Calculated properties

HSE06 run on tetragonal Ta2Nb (100) surface (I4/mmm), film 9.8 angstroms in thickness (remark: doubtful: it includes the strain energy of another functional's geometry) finished: surface energy = 2.51 J/m²
r2SCAN run on tetragonal CaAlSi (100) surface (I41md), film 4.2 angstroms in thickness finished: surface energy = 0.94 J/m²
SCAN+rVV10 run on tetragonal Ti2Si (100) surface (I4/mcm), film 15.2 angstroms in thickness (remark: doubtful: it includes the strain energy of another functional's geometry) finished: surface energy = 3.06 J/m²
HSEsol run on rhombohedral Cd3Zn2S2Se3 (11-20) surface (R3m), film 8.2 angstroms in thickness (remark: doubtful: it includes the strain energy of another functional's geometry) finished: surface energy = 0.35 J/m²